Calculated properties

* V_O near the SiO₂/Si(001) interface, model 2, 5.2 Å into the amorphous SiO2 from interface 1: HSE06 (remark: one site in one model; a metastable level; this method missed its lab check) transition level above valence band of Si (+2/+1) 0.50 eV
* Si vacancy containing added H near the interface of Si₃N₄ with the (001) face of Si, 3.8 Å into the Si from interface 1: r²SCAN (remark: one site in one model; a broken-symmetry spin state; the same calculation in HSE06 missed its lab check) transition level above valence band of Si (0/-1) 0.58 eV
* regular Si-Si bond near the Si₄O₅N₂/Si(001) interface with an O atom added, 0.1 Å into the amorphous Si4O5N2 from interface 2: HSE06 (remark: one site in one model; a metastable level; this method missed its lab check) transition level above valence band of Si (+2/+1) 0.09 eV
* Si vacancy containing added H near the interface of HfSiO₄ with the (001) face of Si, 3.1 Å into the Si from interface 1, the upper (001) face of Si against HfSiO4: HSE06 (remark: one site in one model; its depth differs with its charge; this method missed its lab check) transition level above valence band of Si (+1/0) 0.25 eV